HSE gives interstitial F next to interstitial F in CaF2 in Fm-3m (in its lowest form at each charge) (remark: the spin is unsure; the supercell may bias an open shell's anisotropy; not checked against measurements) a thermodynamic transition level ε(+1/0) relative to the valence band maximum at a hydrostatic volumetric strain of -1.5% of 1.019 eV, a thermodynamic transition level ε(+1/0) relative to the valence band maximum at a hydrostatic volumetric strain of +1.5% of 1.079 eV, an ε(+1/0) − E_VBM at -2% (001) biaxial strain, lowest-energy orientation of 0.888 eV, an ε(+1/0) − E_VBM at +2% (001) biaxial strain, lowest-energy orientation of 0.982 eV, an ε(+1/0) − E_VBM for the lowest-energy orientation under [110] uniaxial stress at -1% strain of 1.028 eV and an ε(+1/0) − E_VBM for the lowest-energy orientation under [110] uniaxial stress at +1% strain of 1.030 eV. HSE gives Mg on Si's site next to Ti on Si's site in β-Si3N4 in P63/m (in its lowest form at each charge) (remark: the supercell may bias an open shell's anisotropy; not checked against measurements) a thermodynamic transition level ε(-1/-2) relative to the valence band maximum at a hydrostatic volumetric strain of -1.5% of 1.329 eV, a thermodynamic transition level ε(-1/-2) relative to the valence band maximum at a hydrostatic volumetric strain of +1.5% of 1.320 eV, a Fermi level above EV at which the stable charge state changes between -1 and -2, with -2% biaxial strain in the (001) plane of 1.247 eV, a Fermi level above EV at which the stable charge state changes between -1 and -2, with +2% biaxial strain in the (001) plane of 1.425 eV, an ε(-1/-2) − E_VBM for the lowest-energy orientation under [100] uniaxial stress at -1% strain of 1.302 eV and an ε(-1/-2) − E_VBM for the lowest-energy orientation under [100] uniaxial stress at +1% strain of 1.339 eV. HSE predicts that Mn on Ga's site next to Si on Ga's site in wurtzite GaN in P63mc (in its lowest form at each charge) (remark: not checked against measurements) has a thermodynamic transition level ε(+1/0) relative to the valence band maximum at a hydrostatic volumetric strain of -1.5% of 1.275 eV, a thermodynamic transition level ε(+1/0) relative to the valence band maximum at a hydrostatic volumetric strain of +1.5% of 1.185 eV, a Fermi level above EV at which the stable charge state changes between +1 and 0, with -2% biaxial strain in the (001) plane of 1.204 eV, a Fermi level above EV at which the stable charge state changes between +1 and 0, with +2% biaxial strain in the (001) plane of 1.141 eV, an ε(+1/0) − E_VBM for the lowest-energy orientation under [100] uniaxial stress at -1% strain of 1.199 eV and an ε(+1/0) − E_VBM for the lowest-energy orientation under [100] uniaxial stress at +1% strain of 1.223 eV. HSE predicts that Ti on Zn's site in ZnTe in F-43m (in its lowest form at each charge) (remark: not checked against measurements) has a thermodynamic transition level ε(+1/0) relative to the valence band maximum at a hydrostatic volumetric strain of -1.5% of 0.640 eV, a thermodynamic transition level ε(+1/0) relative to the valence band maximum at a hydrostatic volumetric strain of +1.5% of 0.652 eV, an ε(+1/0) − E_VBM at -2% (001) biaxial strain, lowest-energy orientation of 0.604 eV, an ε(+1/0) − E_VBM at +2% (001) biaxial strain, lowest-energy orientation of 0.572 eV, an ε(+1/0) − E_VBM for the lowest-energy orientation under [110] uniaxial stress at -1% strain of 0.602 eV and an ε(+1/0) − E_VBM for the lowest-energy orientation under [110] uniaxial stress at +1% strain of 0.627 eV. HSE predicts that Ga_Al–N_O in sapphire (Al2O3) (most stable geometry for each charge state) (remark: the supercell may bias an open shell's anisotropy; not checked against measurements) has a thermodynamic transition level ε(0/-1) relative to the valence band maximum at a hydrostatic volumetric strain of -1.5% of 2.735 eV, a thermodynamic transition level ε(0/-1) relative to the valence band maximum at a hydrostatic volumetric strain of +1.5% of 2.693 eV, a Fermi level above EV at which the stable charge state changes between 0 and -1, with -2% biaxial strain in the (001) plane of 2.720 eV, a Fermi level above EV at which the stable charge state changes between 0 and -1, with +2% biaxial strain in the (001) plane of 2.515 eV, an ε(0/-1) − E_VBM for the lowest-energy orientation under [100] uniaxial stress at -1% strain of 2.720 eV and an ε(0/-1) − E_VBM for the lowest-energy orientation under [100] uniaxial stress at +1% strain of 2.692 eV. HSE predicts that Cu_Ga–Si_As in gallium arsenide GaAs (most stable geometry for each charge state) (remark: the pair may not be bound) has a thermodynamic transition level ε(-2/-3) relative to the valence band maximum at a hydrostatic volumetric strain of -1.5% of 1.366 eV and an ε(-2/-3) − E_VBM at -2% (001) biaxial strain, lowest-energy orientation of 1.312 eV. HSE gives Be_C–Sn_C in C in Fd-3m, No. 227 (most stable geometry for each charge state) a thermodynamic transition level ε(0/-1) relative to the valence band maximum at a hydrostatic volumetric strain of -1.5% of 5.059 eV, a thermodynamic transition level ε(0/-1) relative to the valence band maximum at a hydrostatic volumetric strain of +1.5% of 4.871 eV, an ε(0/-1) − E_VBM at -2% (001) biaxial strain, lowest-energy orientation of 5.041 eV, an ε(0/-1) − E_VBM at +2% (001) biaxial strain, lowest-energy orientation of 4.497 eV, an ε(0/-1) − E_VBM for the lowest-energy orientation under [110] uniaxial stress at -1% strain of 5.015 eV and an ε(0/-1) − E_VBM for the lowest-energy orientation under [110] uniaxial stress at +1% strain of 4.893 eV. HSE gives the Ru_Ga defect in gallium phosphide GaP (most stable geometry for each charge state) (remark: not checked against measurements) a thermodynamic transition level ε(+1/0) relative to the valence band maximum at a hydrostatic volumetric strain of -1.5% of 0.857 eV, a thermodynamic transition level ε(+1/0) relative to the valence band maximum at a hydrostatic volumetric strain of +1.5% of 0.872 eV, an ε(+1/0) − E_VBM at -2% (001) biaxial strain, lowest-energy orientation of 0.690 eV, an ε(+1/0) − E_VBM at +2% (001) biaxial strain, lowest-energy orientation of 0.667 eV, an ε(+1/0) − E_VBM for the lowest-energy orientation under [110] uniaxial stress at -1% strain of 0.785 eV and an ε(+1/0) − E_VBM for the lowest-energy orientation under [110] uniaxial stress at +1% strain of 0.782 eV. HSE gives interstitial Ni in monoclinic HfO2 in P21/c (in its lowest form at each charge) (remark: the supercell may bias an open shell's anisotropy; not checked against measurements) a thermodynamic transition level ε(+1/0) relative to the valence band maximum at a hydrostatic volumetric strain of -1.5% of 4.559 eV, a thermodynamic transition level ε(+1/0) relative to the valence band maximum at a hydrostatic volumetric strain of +1.5% of 4.609 eV, a Fermi level above EV at which the stable charge state changes between +1 and 0, with -2% biaxial strain in the (001) plane of 4.585 eV, a Fermi level above EV at which the stable charge state changes between +1 and 0, with +2% biaxial strain in the (001) plane of 4.603 eV, a thermodynamic transition level ε(+1/0) relative to the valence band maximum, uniaxial stress along [100] giving -1% strain of 4.536 eV and a thermodynamic transition level ε(+1/0) relative to the valence band maximum, uniaxial stress along [100] giving +1% strain of 4.622 eV. HSE predicts that Si_Hf–Ta_Hf in ordered Hf0.5Zr0.5O2 in Pc, No. 7 (chemically ordered alloy, most stable configuration at every charge state) (remark: its two charges lie on unlike sites or axes; not checked against measurements) has a thermodynamic transition level ε(+1/-1) relative to the valence band maximum at a hydrostatic volumetric strain of -1.5% of 4.869 eV, a thermodynamic transition level ε(+1/-1) relative to the valence band maximum at a hydrostatic volumetric strain of +1.5% of 4.784 eV, a Fermi level above EV at which the stable charge state changes between +1 and -1, with +2% biaxial strain in the (001) plane of 4.781 eV, a thermodynamic transition level ε(+1/-1) relative to the valence band maximum, uniaxial stress along [100] giving -1% strain of 4.801 eV and a thermodynamic transition level ε(+1/-1) relative to the valence band maximum, uniaxial stress along [100] giving +1% strain of 4.841 eV. HSE gives P on C's site next to Ti on Si's site in 4H-SiC in P63mc (in its lowest form at each charge) (remark: not checked against measurements) a thermodynamic transition level ε(+1/0) relative to the valence band maximum at a hydrostatic volumetric strain of -1.5% of 2.408 eV, a thermodynamic transition level ε(+1/0) relative to the valence band maximum at a hydrostatic volumetric strain of +1.5% of 2.336 eV, a Fermi level above EV at which the stable charge state changes between +1 and 0, with -2% biaxial strain in the (001) plane of 2.325 eV, a Fermi level above EV at which the stable charge state changes between +1 and 0, with +2% biaxial strain in the (001) plane of 2.226 eV, an ε(+1/0) − E_VBM for the lowest-energy orientation under [100] uniaxial stress at -1% strain of 2.301 eV and an ε(+1/0) − E_VBM for the lowest-energy orientation under [100] uniaxial stress at +1% strain of 2.315 eV. HSE predicts that Hf on Al's site next to S on N's site in wurtzite AlN in P63mc (in its lowest form at each charge) (remark: the pair may not be bound; not checked against measurements) has a thermodynamic transition level ε(+2/+1) relative to the valence band maximum at a hydrostatic volumetric strain of -1.5% of 3.803 eV, a thermodynamic transition level ε(+2/+1) relative to the valence band maximum at a hydrostatic volumetric strain of +1.5% of 3.796 eV, a Fermi level above EV at which the stable charge state changes between +2 and +1, with -2% biaxial strain in the (001) plane of 3.864 eV, a Fermi level above EV at which the stable charge state changes between +2 and +1, with +2% biaxial strain in the (001) plane of 3.714 eV, an ε(+2/+1) − E_VBM for the lowest-energy orientation under [100] uniaxial stress at -1% strain of 3.803 eV and an ε(+2/+1) − E_VBM for the lowest-energy orientation under [100] uniaxial stress at +1% strain of 3.763 eV.